crystal, symmetry, system, method, remark, result
(10-10)-oriented beta-diniobium carbide surface, -, thickness t = 6.2 Å, PBEsol+DMFT, -, largest lasting moment of a d shell in the paramagnet 0.102 μB; largest instantaneous moment of a d shell 1.688 μB; mass enhancement of the quasiparticles 1.093
(100)-oriented Zn3Sr surface, Pmmn, thickness t = 10.7 Å, r2SCAN meta-GGA, -, surface energy 0.86 J/m2
MoSSe, Pnnm, "isolated sheet, 2 monolayers", r2SCAN+D3(BJ), -, hole mass (harmonic mean over directions) 1.203 m_e
RuWO5, Pmma, "P substituting for O (next to 2 Ru), 1 in 20", HSEsol, -, density of states within about 0.4 eV of the Fermi level 0.142 states/eV per atom
(11-20)-oriented Nb4C2SiGe surface, P-6m2, thickness t = 6.4 Å, HSE06 hybrid DFT, -, work function 3.98 eV
CoPtSe4, -, "neutral Co vacancy in a sheet, 36-atom cell, from the pure elements", rev-vdW-DF2, doubtful: it includes the strain energy of another functional's geometry, formation energy 2.25 eV
(110)-oriented Ru2VMg surface, P4/mmm, thickness t = 8.4 Å, HSE06 hybrid DFT, -, work function 4.47 eV
Ni4Pt5, C2/m, -, PET-OMat-S (machine-learned potential), -, bulk modulus 215 GPa
A15 PtNb3, Pm-3n, -, HSE12s, -, density of states within about 0.4 eV of the Fermi level 0.862 states/eV per atom
Co3Si, P63/mmc, "In_Co defect, site fraction 1/18", HSE06 hybrid DFT, doubtful: it includes the strain energy of another functional's geometry, substitution energy 1.34 eV
(100)-oriented PtRuHfSi2 surface, I-4m2, thickness t = 7.9 Å, r2SCAN meta-GGA, -, surface energy 2.23 J/m2
BiCoAsO5, P-1, "Sn_Bi defect, site fraction 1/4", HISS, doubtful, computed widest gap near the Fermi level 2.179 eV
(11-20)-oriented PbHgO3 surface, R-3, thickness t = 11.6 Å, r2SCAN meta-GGA, -, ionization energy 6.74 eV
Rh3NiB2, C2/m, "(100) surface, 10.9 Å film", DFT (PBEsol), -, density of states within about 0.2 eV of the Fermi level 0.919 states/eV per atom
Ge2Bi2Te5, R3m, "Sb substituting for Bi (site 2 of 2), 1 in 8", r2SCAN meta-GGA, -, computed widest gap near the Fermi level 0.349 eV; computed gap between filled and empty levels 0.349 eV
(110)-oriented Al3Ti2 surface, P4/m, thickness t = 8.9 Å, HSE06 hybrid DFT, doubtful: it includes the strain energy of another functional's geometry, surface energy 2.43 J/m2
CeS2, P4/nmm, "Se substituting for S (8-fold site), 1 in 16", HSE06 hybrid DFT, -, largest spin moment on one atom 0.914 μB
(10-11)-oriented Cr6ScGe6 surface, P6/mmm, thickness t = 11.5 Å, DFT (PBEsol), "doubtful: the cells may be in different spin or electronic states, so their differences needn't come from the stated change", surface energy 1.97 J/m2
ZrGe3O8, P2, -, DFT (PBEsol), -, computed band gap 2.77 eV
Sn2In3IrLa3, P-62m, "Y_La defect, 16.7% Y-doped", WC, -, density of states within about 0.4 eV of the Fermi level 0.429 states/eV per atom
Sn4Au3Ba2As, P-4m2, "neutral As_Sn defect (site 3 of 3), 30-atom supercell", HSE06 hybrid DFT, -, density of states within about 0.4 eV of the Fermi level 0.330 states/eV per atom
Pb2Sb2O4ICl, Amm2, -, MACE-MPA-0 (machine-learned potential), -, transverse speed of sound in a polycrystal 1.166 km/s; elastic Debye temperature 141.0 K
Au16Fe2Ti9, Imm2, middle pair, DFT (PBEsol), -, density of states within about 0.4 eV of the Fermi level 0.476 states/eV per atom; interaction energy of the pair (negative for attraction) 0.329 eV
AuK5P2, R-3m, -, HISS+SOC, -, computed smallest direct gap 2.192 eV